Calculated properties

DFT (r2SCAN) run on Rb3Cm(PO4)2 (P-3m1) finished: Cm-site μ_spin magnitude (incl. SO coupling) = 6.23 μ_B
r²SCAN+U run on K2PuBr5 (Pnma) finished: magnitude of ms(Pu) with SOC = 4.67 μ_B, net spin moment μS from a spin-orbit calculation = 4.86 μB per formula unit
r²SCAN+rVV10 run on UY₂Tl₂Te₆ (C2/m) finished: magnitude of ms(U) with SOC = 2.04 μ_B
DFT (r2SCAN) run on ReBaO₄ (I4₁/a) finished: magnitude of ms(Re) with SOC = 0.30 μ_B
r²SCAN+U+rVV10 run on NiTlCsI₄ (P2₁/m) finished: magnitude of ms(Ni) with SOC = 1.56 μ_B
r²SCAN+rVV10 run on Ba2YUS6 (P21/c) finished: magnitude of ms(U) with SOC = 1.06 μ_B
r²SCAN+rVV10 run on PuPaK₂Se₄ (P2/m) finished: magnitude of ms(Pa) with SOC = 1.15 μ_B, magnitude of ms(Pu) with SOC = 4.87 μ_B, net spin moment μS from a spin-orbit calculation = 6.76 μB per formula unit
r²SCAN+rVV10 run on Sr2LaUS6 (P21/c) finished: magnitude of ms(U) with SOC = 1.07 μ_B
r²SCAN+rVV10 run on SrUI6 (C2/c) finished: magnitude of ms(U) with SOC = 1.93 μ_B, net spin moment μS from a spin-orbit calculation = 1.92 μB per formula unit
r²SCAN+U run on PuBa₂Cs₃O₆ (C2/m) finished: magnitude of ms(Pu) with SOC = 2.65 μ_B, net spin moment μS from a spin-orbit calculation = 2.84 μB per formula unit
DFT (r2SCAN) run on TiGdSbO₆ (P312) finished: magnitude of ms(Gd) with SOC = 6.85 μ_B, net spin moment μS from a spin-orbit calculation = 6.97 μB per formula unit
r²SCAN+U run on PuSr₂LiO₆ (P2₁/c) finished: magnitude of ms(Pu) with SOC = 1.12 μ_B